When ordered Hf0.5Zr0.5SSe (#156) is calculated with HSE06@PBE, the calculated minimum direct energy gap is 2.266 eV.

When AsSbSe3 (#160) is calculated with PET-OMAD-S+D3(BJ) (machine-learned potential), the bulk modulus B is 53 GPa.